Calculations on the reaction Te-O + NH3 → Te-NH2 + H-O of one molecule with one Te-O bond in amorphous TeO2 network (at one 2.12 Å bond picked for a low product, with the attacked Te bonded to 4 O, and the leaving O to 2 Te at an angle of 141° to the bond, with the molecule beside it, before it reacts) with r²SCAN+rVV10 (remark: a learned potential made the glass; other bonds change too) yield a r(Te_attacked–O_leaving) of 2.15 Å, a Te–N distance (attacked atom to the molecule's N) of 2.48 Å, a distance between the attacking molecule's nitrogen and the transferring hydrogen of 1.02 Å and a leaving O–transferred H separation of 2.31 Å.